{"formula": "Ge", "sg": "Fd-3m", "case": "ordered alloy with Si on 1 of 16 Ge sites, neutral Ge15Si cell of symmetry R3m", "xc": "RPBE", "average lattice parameter a referred to the host unit cell [Å]": 5.795}
{"formula": "Mo", "sg": "Im3̄m, cubic", "case": "ordered Bi-for-Mo substitution (1 per 16 Mo sites), charge-neutral Mo₁₅Bi cell with Pm-3m symmetry", "xc": "DFT (r2SCAN)", "average lattice parameter a referred to the host unit cell [Å]": 3.180}